Simulation summary

Crystal & Symmetry & Functional & Near-Fermi-level density of states (DOS, window half-width ≈ 0.4 eV) [states/eV per atom] \\
\hline
Ru4CuAg3 & R-3m & DFT-PBE & 1.213 \\
Sn$_{3}$SiGe$_{4}$ & #215 & DFT-PBE & 0.062 \\